Within r2SCAN on HSE06 geometries, Mo replacing In next to the F interstitial (Mo_In–Fᵢ) in c-In₂O₃ (charge 0, spin 1, on the In site with 6 O at a mean 2.19 Å, about C1 symmetry, nucleus: In with 6 O at 2.13 to 2.25 Å, 3.34 Å from the atom with the most spin) is found to have a CQ(¹¹⁵In) of 147 MHz and a spin-up minus spin-down electron count in the atom's Voronoi cell of 0.012 electrons.